Computed values

- amorphous indium gallium zinc oxide with an atomic ratio of In:Ga:Zn = 2:1:2, O atom (of a hydroxyl; neighbours Zn at 1.92 Å (which has 4 O), In at 2.18 Å (5 O); H at 0.990 Å; 0.99 Å from the defect) at interstitial H (charge +1; as a hydroxyl; nearest metals Zn at 2.4 Å, In at 2.5 Å, Ga at 2.5 Å, Ga at 2.5 Å and Zn at 2.6 Å), broadened by 1 eV, energy scale aligned to the experimental peak of ZnO: LAK with a full core hole on r2SCAN geometries (remark: such values missed their lab check; a learned potential made the glass) O K-edge onset energy (σ = 0.25 Mb) 533.82 eV, centre of gravity of the oxygen K-edge X-ray absorption spectrum over 528–548 eV 539.20 eV, energy position E_max of the only O K-edge XAS maximum 537.7 eV
- brookite TiO2 with 2 Nd substituting for Ti and 1 O vacancy per 16 formula units, most stable of the configurations tested, unstressed: HSE06 on r2SCAN+rVV10 geometries (remark: the same calculation in r2SCAN+rVV10 missed its lab check; the rutile cell is partly reconstructed; the rutile cell can't hold a distortion that may lower it; the brookite cell is partly reconstructed; these methods wrongly put other TiO2 phases below rutile; the brookite cell's phonons weren't tested) relative energy (rutile = 0) -60.4 meV per formula unit
- vapor-phase elimination of atomic H from SnHCl to give SnCl: CCSD(T)//ωB97X-D3(BJ) (remark: not checked against measurements) bond dissociation energy (BDE) at 0 K 2.52 eV
- non-crystalline HfO2 with 6.7 surface OH groups per square nanometer, reaction O-H* + HfI4 → O-HfI3* + HI at a full inhibitor layer of bis(dimethylamino)dimethylsilane (bound by SiMe2(NMe2)2 + H* → SiC4H12N* + C2H7N; 1.7 per nm²), less one molecule per cell,, supercell area 1.19 nm², p_gas = 10 Pa: transition-state theory on r2SCAN+rVV10 (remark: not checked against measurements; from a constrained structure, not a true saddle; one patch of a glass that a learned potential made; other bonds change too; the top may be a constrained point on the way into the layer; with estimated vibrations) log10 of net reaction events per site per second at 150 °C, disregarding competing reactions 4.0, log10 of net reaction events per site per second at 250 °C, disregarding competing reactions 3.9, log10 of net reaction events per site per second at 350 °C, disregarding competing reactions 3.9
- missing W atom in amorphous Ni55W45, sample mean, one value per site: RPBE on r2SCAN geometries (remark: not checked against measurements; a learned potential made the glass; only 1 site gave a value; sites were chosen for an easy hop of the host's atom) ΔE‡ for a neighboring W atom hopping into the vacancy 0.91 eV
- WO2I2 adsorbate on W(110): optB88-vdW//rev-vdW-DF2 (remark: the same calculation in rev-vdW-DF2 missed its lab check on binding energies; some starts fell apart, so it may be short-lived) adsorption Gibbs free energy ΔG_ads(T, p) at T = 200 °C and p = 10 Pa, harmonic approximation -3.81 eV, adsorption Gibbs free energy ΔG_ads(T, p) at T = 300 °C and p = 10 Pa, harmonic approximation -3.51 eV, adsorption Gibbs free energy ΔG_ads(T, p) at T = 400 °C and p = 10 Pa, harmonic approximation -3.22 eV
- reaction Si3H8* + I* → SiH3SiH2SiH2* + HI* on Si-terminated TaSi2(10-12): harmonic transition-state theory on r2SCAN+rVV10//rev-vdW-DF2 (remark: the same calculation in rev-vdW-DF2 missed its lab check on barriers; the surface itself rearranges; only an estimate, as no saddle converged) log10 of the forward rate constant in s⁻¹ at 200 °C, per site at unit coverages 3.0, log10 of the forward rate constant in s⁻¹ at 300 °C, per site at unit coverages 4.6, log10 of the forward rate constant in s⁻¹ at 400 °C, per site at unit coverages 5.7
- capacitor at V = 0 (film: wurtzite AlN (0001), both electrodes: TiN (111) with Ti termination), MFM stack with abrupt interfaces, single-domain FE of 8 cation layers, rock-salt-phase TiN strained to the FE lattice: self-consistent HSE06 on r2SCAN+rVV10 geometries (remark: the same calculation in HSE06 missed its lab check; sensitive to spin; a hybrid is unreliable in the metal) n-type SBH (polarization away from the interface) 2.27 eV, electron barrier Φe at the interface with positive bound polarization charge 2.64 eV, Φp (P pointing away from the interface) 3.41 eV, Φp (P pointing toward the interface) 3.04 eV